Fe at the Σ3 (111)[11̄0] symmetric tilt grain boundary of bcc Mo, area per solute atom of 0.69 nm²
functional: DFT-PBEsol
remark: the same calculation in r2SCAN missed its lab check
E_seg,min (from a bulk Mo substitutional site, negative if bound): -1.22 eV

Cu at the Mo(110)/TiN(001) coincidence interface, substitutional on Mo (1.0 Å from the interface plane, one solute per 0.84 nm²), 12:10 commensurate cells, misorientation 26.2°, TiN strains -1.9% and -4.1%
functional: DFT (r2SCAN)
remark: not checked against measurements; an idealized interface, with no sites tried inside the TiN
energy of the segregated solute minus that of the solute on a substitutional site in bulk Mo: -0.50 eV